First-principles data

Crystal, Symmetry, System, Theory, Remark, γ_surf [J/m2]
AuRbC₂, P4/mmm, "(110) facet, 15.8 Å thick layer", optB88-vdW, doubtful: it includes the strain energy of another functional's geometry, 0.2
AlGa₄La₅, P4/mmm, "(101) facet, 10.9 Å thick layer", r2SCAN, -, 1.1